First-principles data

the dissociation of adsorbed AlH₃Cl into adsorbed AlH₃ and Cl on Cu(111) was studied in RPBE//rev-vdW-DF2 (remark: this method puts whole depositions too far uphill), where its ΔE_rxn (species adsorbed separately) equals 0.70 eV.

Within DFT-PBEsol, a single Rh adatom at an A step (with a square microfacet), with Zn in every second site of its edge, of Rh(111) (remark: the added element's arrangement is assumed) is found to have a nearest-neighbor Rh distance at the step foot of 2.51 Å, a Bader partial charge at the base of the step of -0.08 e and an absolute Hirshfeld spin magnetic moment at the base of the step of 0.00 μ_B.

Within transition-state theory on rev-vdW-DF2//r²SCAN+rVV10, the reaction O-H* + Hf(NMe2)4 → O-Hf(NMe2)3* + HNMe2 (Hf(NMe2)4 = tetrakis(dimethylamido)hafnium) at a full inhibitor layer of trimethoxy(phenyl)silane (bound by SiPh(OMe)3 + H* → SiC8H11O2* + CH4O; 2.5 per nm²), less one molecule per cell, on amorphous HfO2 with 6.7 OH per nm² (1.19 nm² cell, gas at 10 Pa) (remark: not checked against measurements; a higher saddle may lie on the way; a surface atom is drawn up, over an unknown barrier; an unconfirmed saddle; one patch of a glass that a learned potential made; the reference layer relaxed to a lower form; with estimated vibrations) is found to have an Arrhenius activation energy referenced to the adsorbed state at 250 °C of 0.93 eV, a log10 k_fwd (k_fwd in s⁻¹, adsorbed reactant) at 250 °C of 1.4, a log10 of the reverse rate constant in s⁻¹ at 250 °C of 9.1 and a log10 γ (γ = reaction probability per collision) at 250 °C of -10.9.

Within r²SCAN+rVV10, hydroxylated monoclinic ZrO2(-111), with 4.5 bridging OH per nm² (remark: a thin slab's edges, which may be those of its other face) is found to have a valence band maximum relative to vacuum of -6.51 eV and a conduction band edge energy on the absolute vacuum scale of -2.13 eV.

Within ωB97M-V//ωB97X-D3(BJ), the breakup of the free negative ion IrOF₂⁻ into IrOF and F⁻ fragments (remark: not checked against measurements) is found to have a dissociation energy D_0 of 2.91 eV.

Within LC-ωPBE-D3(BJ)/SMD//B3LYP-D4, the aqueous cleavage of the Si-O bond of Si(OH)2F-OSi(OH)3 (a cluster model of SiO2) by OH⁻ (3 further explicit waters, etchant at 1 mol/L, associative path) (remark: this method missed its lab check) is found to have an effective activation Gibbs energy at 25 °C (maximum rise above the lowest preceding minimum, reactants included) of 43.8 kJ mol⁻¹ and a base-10 logarithm of the per-bond Eyring rate in s⁻¹ at 25 °C and an etchant concentration of 1 mol L⁻¹ of 5.1.

The reaction SiH2Cl* → SiHCl* + H* (decomposition of an adsorbed fragment; the group's H moves to a surface Si atom that is three or more bonds from its site, and its Si atom bonds to a surface Si atom that is two bonds from its site) at the two atoms of one dimer (Si-SiH2Cl and Si-Cl) on otherwise clean Si(001)-2×1, with one C atom just under the site (2.36 nm² cell) was studied in RPBE//r²SCAN+rVV10 (remark: r2SCAN+rVV10 missed its lab check on barriers; other bonds change too), where its E_a,rev equals 2.09 eV.

An ordered monolayer of the thiol C2H6S (R-SH → RS* + ½ H2, R = ethyl) on unmodified nickel (111) (coverage 3.85 molecules nm⁻², 1 per surface cell) was studied in BEEF-vdW on rev-vdW-DF2 geometries (remark: not checked against measurements; uncertain by about 0.2 μB), where its coating-induced spin moment change of the ferromagnetic slab equals -0.4 μB per molecule.

Tricarbonyl(trimethylenemethane)ruthenium adsorbed on a full inhibitor layer of benzenethiol (bound by PhSH → C6H5* + S* + ½ H2; 1.9 per nm²) on bare Ru(0001) slab (A = 1.57 nm² per cell) was studied in optB88-vdW//r²SCAN+rVV10 (remark: not checked against measurements; it binds more strongly between the inhibitors), where its molecular ΔE_ads (negative for binding) equals -0.71 eV.

Within HSE06 ΔSCF on r²SCAN+rVV10 geometries, a C atom (in C7H12HfN; bonded to 3 H and N; C-N 1.45 Å) of the adsorbed product of the step O-Hf(C5H5)(NMe2)2* + H2 → O-HfH(C5H5)(NMe2)* + HNMe2 (earlier: HfCp(NMe2)3 binds at O-H and loses NMe2 as HNMe2) on (101)-oriented α-cristobalite SiO₂ with a single-silanol surface concentration of 4.9 × 10¹⁴ cm⁻² (coverage 0.61 × 10¹⁴ cm⁻²) (remark: its lab check passed, but had no case like this; the product may have lower forms) is found to have a C 1s BE (vs. E_vac of the adsorbate-free surface, one-point calibration to experiment) of 291.02 eV.

gaseous RuCp (name: (cyclopentadienyl)ruthenium) was studied in r²SCAN-D4//ωB97X-D3(BJ), where its electronic energy of the S = 3/2 state relative to the S = 1/2 state equals 0.28 eV.

The reaction Mo(CO)6 → Mo(CO)5* + CO* (with further changes of bonds) on pristine C54-TiSi₂(001) (A = 1.57 nm² per cell) was studied in optB88-vdW//r²SCAN+rVV10 (remark: r2SCAN+rVV10 missed its lab check on barriers; includes a rearrangement of the surface; other bonds change too; the adsorbed molecule has a nearly broken bond; the slab has a lower form), where its energy barrier with respect to the adsorbed state equals 0.42 eV.

W migration by the vacancy mechanism in MoSi2 [I4/mmm] (on Mo's site, paired with a vacancy of Mo) was studied in RPBE on r²SCAN geometries (remark: the same calculation in r2SCAN missed its lab check; may not be converged with the cell's size; a structure wasn't relaxed in its final electronic state), where its Q at fixed vacancy concentration equals 6.21 eV.

Within HISS, normal O site near the interface of an amorphous HfO₂ film on amorphous InGaZn₄O₇ (1.8 Å into the amorphous HfO2 from interface 2, total charge +1, reaction: O-H → H on another O, sought towards the channel's middle) (remark: one path at one site in one model; not checked against measurements) is found to have an E_a (forward) of 0.88 eV, an E_a,rev of 0.29 eV and an energy of the final state relative to the initial state of 0.60 eV.

Within DFT (LDA), polar orthorhombic ZrO₂ containing Sn on 6.25% of cation sites and uncompensated V_O on 1.56% of O sites (fully relaxed (zero stress), one Zr₃₀Sn₂O₆₃ SQS realization, single ferroelectric domain, Voigt axes 1 ∥ long lattice vector and 3 ∥ P counted from fluorite) (remark: not checked against measurements) is found to have an elastic tensor component C11 of 370 GPa, an elastic tensor component C22 of 364 GPa, an elastic tensor component C33 of 355 GPa, an elastic tensor component C23 of 122 GPa, an elastic tensor component C13 of 112 GPa and an elastic tensor component C12 of 147 GPa.

the reaction Al(dmap)I* → Al(dmap)* + I* on Al/Ni-terminated NiAl(110) (dmap: 1-dimethylamino-2-propoxide) was studied in rev-vdW-DF2 (remark: this method puts whole depositions too far uphill), where its ΔE_rxn (species adsorbed separately) equals 0.29 eV.

The reaction Al(NMe2)* + 2 F* → Al vacancy + AlF2(NMe2)(g) at a top Al atom (originally bonded to 5 F) on amorphous AlF₃ (a-AlF₃) (surface area of 1.39 nm² per cell) was studied in rev-vdW-DF2//r²SCAN+rVV10 (remark: not checked against measurements; one site of one small amorphous model), where its E_des of the etch product equals 3.61 eV.

The reaction MoO2Br* + H2 → MoHOBr(OH)* on amorphous Si₃N₄ surface with 4.3 NH₂ and 4.3 NH groups per nm² after MoO₂Br₂ reacts with N-H* to form N-MoO₂Br* and release HBr (A = 1.16 nm² per cell) was studied in r²SCAN+rVV10 (remark: not checked against measurements; a lower path may exist; its edge-sharing tetrahedra may be unusually reactive; one patch of a glass that a learned potential made; the precursor's own reaction is doubtful; the slab has a lower form), where its energy barrier with respect to the adsorbed state equals 1.93 eV and its E_TS relative to the separated reactants equals 1.84 eV.

the gas-phase reaction Ge(iPr)Cl3 → GeHCl3 + propene was studied in transition-state theory on CCSD(T)//PBE0-D3(BJ) (remark: not checked against measurements), where its log10(k∞/s⁻¹) at 200 °C equals -27.6, its log10(k∞/s⁻¹) at 300 °C equals -20.5 and its log10(k∞/s⁻¹) at 400 °C equals -15.4.

Within HSE06 on r²SCAN geometries, the Lomer edge dislocation in BN [F-43m] (Burgers vector 1/2⟨110⟩, line along ⟨110⟩, glide plane (001), lowest core structure found, dipole array with cores 11 Å apart) (remark: this method missed its lab check; the crystal between the cell's cores is strongly sheared) is found to have an energy of the highest occupied state above the bulk valence band maximum, taken over both cores, for a bulk band gap of 5.79 eV of 1.74 eV and an energy of the lowest empty state with respect to the top of the bulk valence band, taken over both cores, at a bulk energy gap of 5.79 eV of 4.77 eV.

Within PBE0-D3(BJ)//ωB97X-D3(BJ), the gas-phase ion-pair formation e⁻ + CoBr3 → CoBr2⁺ + Br⁻ + e⁻ (remark: not checked against measurements; a ground state's spin is unsure) is found to have a 0 K thermochemical threshold energy of 8.18 eV.

The reaction Ge2H6 → GeH3* + GeH3* on H-terminated Ge(100)-(2×1), one H per surface dimer atom (A = 1.28 nm² per cell) was studied in optB88-vdW//r²SCAN+rVV10 (remark: r2SCAN+rVV10 missed its lab check on barriers), where its energy barrier with respect to the adsorbed state equals 2.21 eV and its E_TS relative to the separated reactants equals 1.75 eV.

A Zn atom (bonded to 4 O; 2.45 Å from the defect) at interstitial H (charge +1; as a hydroxyl; nearest metals Zn at 2.3 Å, Zn at 2.4 Å, In at 2.4 Å, Zn at 2.4 Å and In at 2.8 Å) in amorphous indium-zinc oxide (1:2 In:Zn) was studied in LAK on r²SCAN geometries (remark: such values missed their lab check; a learned potential made the glass), where its nuclear quadrupole coupling constant C_Q of ⁶⁷Zn equals -27.2 MHz.

Within PBE0-D3(BJ), the gas-phase reaction GaMe2(OSiMe3) → GaMe2 + OSiMe3 is found to have a R(Ga-O_LG) in the reactant, LG = leaving group of 1.789 Å, a total WMBO to the leaving ligand of 0.83, a compliance-based force constant of the bond that breaks of 341 N/m, an atoms-in-molecules (AIM) charge on the leaving ligand in the reactant of -0.69 e and an electronic dissociation energy to unrelaxed fragments of 476 kJ mol⁻¹.